Computed values

We ran PBEsol on Ga2AlAs3 (gallium aluminum arsenide) (P3m1, #156) (-2.25% equibiaxial strain in (0001), other strain components zero) and found that its calculated minimum vertical band gap is 0.951 eV. We ran PBE on a two-dimensional (2D) nanosheet of CoTe2 (cobalt ditelluride) and found that its DOS near EF (about ±0.2 eV) is 0.659 states/eV per atom.